First-principles data

rutile GeO2 [P4_2/mnm, tetragonal], Br_{i} migration, path: the lowest for long-range travel, charge -1 by DFT (r2SCAN) (remark: a rival form or path lies close; it may have changed its form; not checked against measurements) => diffusion barrier at -2% equibiaxial strain in the (001) plane 1.072 eV